First-principles data

When NaO8V4 (Cm) (share: 10) is calculated with HSE06 with 10% exact exchange, the band gap by HSE06 with 10% exact exchange is 0.35 eV.